DFT results

Task: estimate the r2SCAN result for the point defect V$_{\mathrm{Ga}}$[0] (14-fold site) in MnCo$_5$Ga$_6$ intermetallic [Immm] (24-atom simulation cell, with respect to the elemental phases) (remark: doubtful).
Answer: formation enthalpy 1.77 eV

Task: estimate the optB88-vdW result for the point defect V$_{\mathrm{Pt}}$[0] (next to 4 Mg and 5 Sc) in MgSc$_3$Pt$_2$ intermetallic [Pmc2$_1$] (24-atom simulation cell, with respect to the elemental phases) (remark: doubtful: it includes the strain energy of another functional's geometry).
Answer: formation enthalpy 3.44 eV

Q: What does r2SCAN give for a neutral V vacancy in V6PdAl [Pm-3] (32-atom cell, from the pure elements)?
A: The formation enthalpy is 2.44 eV.

Q: What does PBEsol give for a neutral Co-on-Ni antisite in CoNi2Ga6 [P-3m1] (36-atom cell, from the pure elements)?
A: The formation enthalpy is 0.39 eV.